MACE-MPA-0 (machine-learned potential) predicts that Al4ZnP4S [R3m] has an atomic volume of 20.7 A^3/atom.
LDA+U gives Co6GdLaB4 [P6/mmm] a net spin moment of 0.59 μ_B/atom.